The band of the C-H stretch of CH bonded to two C and Hf (5 modes per cell) at the reacting site before the step O-Hf(C5H5)(OH)2* + H2O → O-Hf(OH)3* + CpH (earlier: HfCp(NMe2)3 binds at O-H and loses NMe2 as HNMe2, then H2O replaces the grafted group's NMe2 with OH, releasing HNMe2 (twice)) on α-cristobalite SiO2(101) with 4.9 single silanols per nm² (1.6 nm² cell) was studied in rev-vdW-DF2 (remark: such values missed their lab check in r2SCAN+rVV10), where its ω_harm (intensity-weighted mean) equals 3133 cm⁻¹.